DFT-r2SCAN predicts that the monoclinic SrScF5 (11-1) surface [C2/c] has a surface energy per unit area of 0.55 J m-2.
G₀W₀@HSE06 predicts that Ag2ZnSnTeSe3 [Cm] (start: HSE06) has a min. Eg^dir (G0W0, HSE06 start) of 0.76 eV and a minimum direct gap minus fundamental gap (G0W0 on HSE06) of 0.00 eV.
DFT-r2SCAN gives the tetragonal SrMg8Al4 (112) surface [I4/mmm] a surface energy per unit area of 0.79 J m-2.
r2SCAN+U+rVV10 predicts that the β-PbO2 (110) surface has a surface energy per unit area of 1.01 J m-2.
r2SCAN+rVV10 gives tetragonal ThOs4B4 [P42/n] a K0 of 293 GPa.
RPBE gives the (116) surface of CePd2In6Sn [I4/mmm] a WF of 3.85 eV.
DFT-r2SCAN gives Rb8Li8Mg7NiO16 [Cm] a K0 of 59 GPa.
DFT-r2SCAN gives the tetragonal CoPt8 (411) surface [I4/mmm] a surface energy per unit area of 1.90 J m-2.
DFT-r2SCAN gives tetragonal CeB4 [P4/mbm] a K0 of 180 GPa.
rev-vdW-DF2 predicts that the monoclinic TiTe3 (100) surface [P21/m] has a surface energy per unit area of 0.29 J m-2.
RPBE gives the hexagonal GaHf3N2 (10-10) surface [P63/mmc] (remark: on (10−10), next to Ga and Hf) an Ea(N2(g) dissociative adsorption, RPBE) of 1.14 eV and a dissociative chemisorption energy of N2 with fragments on neighbouring sites at the RPBE level of -1.72 eV.
DFT-HSE06 gives monoclinic YSbSe3 [P21/m] a calculated Eg^dir of 1.75 eV and a calculated energy gap including spin-orbit interaction of 1.27 eV.
DFT-r2SCAN predicts that Rh as a dilute alloying solute in tetragonal Ti8CN4 [P-4m2] has a solution energy of Rh of 1.13 eV, a Rh dissolution enthalpy under solute-saturated conditions of 2.42 eV and a Rh-induced volume change per dopant atom of -1.9 Å^3.
r2SCAN+rVV10 gives orthorhombic K2LiInAs2 [Cmce] a calculated energy gap of 1.16 eV.
RPBE gives PtTl [P63/mmc] (face: (0 0 1)) (remark: on (0001)) a PZC (RPBE) of -0.72 V and a RPBE electric double-layer capacitance of 15.3 μF/cm².
HSE06+D3 gives tetragonal AgAlSnTe4 [I-4] an E_f of -0.29 eV/atom.
DFT-r2SCAN predicts that α-Sr2CrO4 [I4/mmm] has a net magnetization of 0.00 μB/atom.
HSE06 with spin-orbit coupling predicts that orthorhombic Ca2MgBi2 [Cmc21] has a calculated energy gap of 0.19 eV.
DFT-r2SCAN predicts that the tetragonal Ba24CoSn7O40 (112) surface [I-4] has a surface energy per unit area of 0.64 J m-2.
the study of doping limits (r2SCAN, against HSE06's band edges) gives tetragonal CuZn2InSe4 [I-42m] a p-type pinning level E_pin − E_VBM of 0.30 eV, an n-type doping limit below the conduction band minimum of 0.17 eV and a lower of the n-type and p-type doping limits of 0.17 eV.
DFT-HSE06 predicts that Cs2LiRuI6 [P-3m1] has a calculated Eg^dir of 1.77 eV.
DFT-r2SCAN predicts that the monoclinic Ta5Ni (20-1) surface [C2/m] (remark: on the Ta side of (20−1), next to Ta) has an Ea(CH4(g) dissociative adsorption, r2SCAN) of 0.423 eV, a r2SCAN CH4* dissociation barrier of 0.54 eV, a r2SCAN transition-state energy for CH4 dissociation of 0.42 eV and an EFS(CH4 dissociation, adjacent fragments, r²SCAN) of -1.51 eV.
the study of adsorption in HSE06 (starting from r2SCAN's structures) gives the monoclinic Ti3WMo2B4 (012) surface [Pm] an E_ads of CO (HSE06) of -2.464 eV.
DFT-r2SCAN gives cubic TiGe64 [P-43m] a volume per atom of 22.8 Å³/atom.
DFT-r2SCAN predicts that Ce2Ni2Rh4B [I4/mmm] has a net magnetization of 0.00 μB/atom.
r2SCAN+rVV10 predicts that orthorhombic Ag2SnSeS2 [Cmc21] has a volume per atom of 25.1 Å³/atom.
DD-r2SCANH with spin-orbit coupling gives orthorhombic K2TeSe2 [Cmc21] a calculated energy gap of 1.43 eV.
RPBE predicts that the (001) surface of Y2RhGa8 [P4/mmm] has a RPBE molecular adsorption energy of N2 of -0.23 eV.
DFT-r2SCAN gives Cs2HgTe [Fm-3m] a G-modulus of 7 GPa and a modulus of elasticity in tension of 17 GPa.
r2SCAN+rVV10 predicts that AuGa15Se40 [P1] has an E_f of -0.43 eV/atom.
r2SCAN+U, at the ground state's structure gives LiYSiO4 [P21/c] an estimated EC − E_5d(Ce³⁺) of 0.66 eV.
DD-r2SCANH with spin-orbit coupling gives trigonal Ba2La3Ti3NbO15 [P3c1] a calculated energy gap of 4.91 eV.